We ran rev-vdW-DF2 on the reaction N2H4* → 2 NH2* on Ru(10-15) precovered with 1.8 PhEt per nm² (1.69 nm² cell, PhEt: ethylbenzene) (remark: this method missed its lab check on clean surfaces' barriers) and found that its barrier height from the adsorbed reactant to the transition state is 0.35 eV and its E_a of the reverse step, with the products adsorbed apart as the reference is 2.95 eV.

When the surface reaction CH3OH(ads) → CH2OH(ads) + H(ads) on Ir(211) precovered with 1.6 ethylcyclopentadienyl groups per nm² (1.82 nm² cell) is calculated with r2SCAN+rVV10//rev-vdW-DF2 (remark: not checked against measurements), the energy of reaction with all species adsorbed separately is -0.86 eV.

When an O atom (bonded to 1 In and 2 Ga; 2.65 Å from the defect) at an O vacancy holding one H (charge -1; as H on metal; the missing O was bonded to 1 In and 2 Ga; nearest metals Ga at 1.7 Å, In at 1.8 Å, Ga at 2.1 Å, Ga at 3.0 Å and Ga at 3.5 Å) in a-In–Ga–Zn–O with cation ratio In:Ga:Zn = 2:3:1 is calculated with r2SCAN (remark: such values missed their lab check; a learned potential made the glass; the structure isn't a minimum in HSE06; metals trap two of the electrons, and in HSE06 such forms are almost never as stable as charge +1; includes a lasting rearrangement of the glass), the NQCC C_Q for ¹⁷O is 4.96 MHz and the electric-field-gradient (EFG) asymmetry η is 0.27.

When V_O+H near the a-Al2O3/ZnO(11-20) interface (0.5 Å into the ZnO from interface 1) is calculated with HSE06 (remark: one site in one model), the total spin magnetic moment (q = +1) is 0.00 Bohr magnetons, the shortest bond length of the H atom, to Zn, charge state +1 is 1.815 Å and the IAO charge of the H atom, charge state +1 is -0.59 e.

We ran PBEsol on the band of the bend of OH bonded to Si (the lower in wavenumber of 2 such; one mode per cell) at the reacting site after the step O-H* + SiMe2(NMe2)2 → O-SiMe2(NMe2)* + HNMe2 on (101) surface of α-cristobalite SiO2 with 4.9 Q³ silanols/nm² (1.6 nm² cell) (remark: not checked against measurements; the product may have lower forms; rough, from few k-points) and found that its in-plane IR intensity per cell (x + y) is 14 km/mol.

When the reaction Al(CH3)3(g) → Al(CH3)2* + CH3* (dissociative adsorption; Al(CH3)2 goes to the N rest atom and CH3 to the Al adatom) at an adatom and the nearest rest atom (bare Al and bare N) on clean AlN(000-1)-2×2 with Al adatoms (1.00 nm² cell) is calculated with r2SCAN+rVV10 (remark: not checked against measurements), the adsorption energy before reaction (negative if bound) is -3.57 eV.

We ran rev-vdW-DF2 on the band of the rock of CH3 bonded to N (mixed with the antisymmetric N-C stretch of CH3 bonded to N; the 3rd highest in wavenumber of 3 such; one mode per cell) at the reacting site after the step SiMe3(NMe2) → SiMe3* + NMe2* on pristine β-Si3N4(0001) (1.5 nm² cell) (remark: not checked against measurements; the product may have lower forms) and found that its out-of-plane IR intensity per cell is 0.1 km/mol.

We ran r2SCAN+rVV10 on a C atom (in C8H25HfN4; bonded to 3 H and N; C-N 1.45 Å; one of 4 alike) of reacted Hf(NMe2)4 (turned into C8H26HfN4O (with H2O from the slab, on Ge and O)) on Ge(100)-(2×1):H,OH with one of each on every dimer and all OH along the same edge of the row (coverage 0.78 per nm²) (remark: other products may be lower) and found that its shortest C–H bond length is 1.09 Å, its C-H bond length (max) is 1.10 Å and its Δz above the uppermost heavy atom of the adsorbate-free surface is 3.4 Å.